According to LAK on r2SCAN geometries, an O atom (neighbours Ga at 1.94 Å (which has 5 O), Ga at 1.96 Å (4 O), In at 2.20 Å (4 O), In at 2.54 Å (6 O); 2.74 Å from the defect) at an O vacancy with one H 2.8 Å away (charge 0; as H on metal; the missing O was bonded to 1 In, 1 Ga and 2 Zn; the metals nearest to the vacant site are Ga at 2.0 Å, In at 2.0 Å, Zn at 2.2 Å, Zn at 2.5 Å and In at 3.6 Å) in amorphous In-Ga-Zn oxide (In:Ga:Zn = 3:2:1) (remark: not checked against measurements; a learned potential made the glass; it may ionize in a larger cell; this form is never the stable one in HSE06) has a contact hyperfine parameter for O-17 of -118 MHz, a principal value of A(¹⁷O) with the smallest magnitude of -103 MHz, a ¹⁷O hyperfine principal value (intermediate in magnitude) of -103 MHz and a principal ¹⁷O HFCC (largest in magnitude) of -150 MHz.

According to HSE06 on r2SCAN geometries, an O atom (neighbours Ga at 1.85 Å (which has 4 O), Ga at 2.00 Å (6 O), Zn at 2.04 Å (4 O), Zn at 2.18 Å (3 O); 2.87 Å from the defect) at an O vacancy (charge 0; the missing O was bonded to 1 Ga and 2 Zn; nearest metals Zn at 1.4 Å, Ga at 1.7 Å, Zn at 1.9 Å, Ga at 3.1 Å and Ga at 3.4 Å) in amorphous Ga-Zn oxide (Ga:Zn = 1:1) (remark: such values missed their lab check; a learned potential made the glass; the sign means little, as η is near 1) has an electric quadrupole coupling constant C_Q of the O-17 nucleus of 2.68 MHz and a ηQ of 0.91.

At the level of a mean-field microkinetic model on rev-vdW-DF2 (worse than guessing on published processes), thermal ALD of CuAl on Al/Cu-terminated η2-CuAl(001) (axes b < c < a) from Cu(P(CH3)3)Cp, then AlI3, then H2 (doses: 10 Pa for 2 s then 100 Pa for 10 s then 100 Pa for 10 s, with 5 s purges) (remark: this model missed its lab check; the precursor already loosens a ligand as it lands; the model has no sink for the precursor's carbon, so any that stays limits growth; no growth of CuAl, with solid C favoured; that may be false, as this functional puts deposition too far uphill) shows a net per-cycle Al growth at 200 °C of 0.00 atoms/nm² and a net per-cycle Cu growth at 200 °C of 0.11 atoms/nm².

At the one-shot HSE06 on r2SCAN+rVV10 orbitals and geometries level, a free-standing (100) slab of tetragonal (P42/nmc) Hf0.5Zr0.5O2 with 8 cation layers (indexed on a 3.6 × 3.6 × 5.2 Å cell, Hf and Zr in alternate planes, with 1 HF taken up on each face per 37 Å² cell) (remark: this method missed its lab check; it may have no barrier to the lower form; sensitive to the arrangement of H; only metastable; the k-mesh can miss a band edge) shows a mean bulk-based ionization potential (IP) of the top and bottom surfaces of 8.34 eV.